Within r2SCAN+rVV10, CdTeI [#12] is found to have an atomic volume of 37.1 Å^3/atom. Within HSE06 hybrid DFT, Bi6WO12 [#148] is found to have a computed smallest direct gap of 3.67 eV. Bi2W3O12 [#14] (gap: HSE06, wavelength: 589, thickness: 500) was studied in r2SCAN with independent particles and HSE06's gap, at long wavelengths, where its static refractive index in the independent-particle approximation equals 2.172 and its long-wavelength birefringence in the independent-particle approximation equals 0.063. the Mg8In(130) surface [#12] was studied in r2SCAN meta-GGA, where its surface energy γ equals 0.62 J/m^2. Within r2SCAN meta-GGA, TmLu2Fe9 [#166] is found to have a density of 9.37 g/cm^3, a decomposition energy (negative if stable) of 18 meV per atom and an electronic density of states at the Fermi level N(EF) of 0.52 per eV per atom. Ca2Sb2O7 [Imma] was studied in r2SCAN+U, where its magnetic moment equals 0.00 Bohr magnetons per atom. Within r2SCAN, from the optical spectrum, HfTi4N4 [I4/m] is found to have a Drude plasma frequency of 4.16 eV. Within an independent-particle absorption spectrum (r2SCAN, shifted to HSE06's gap), Cu2CdGeTeSe3 [Cm] is found to have a computed absorption onset offset E_onset − Eg of 0.04 eV, a birefringence value (Δn) at λ = 589 nm of 0.902 and a n at 589 nm of 3.63.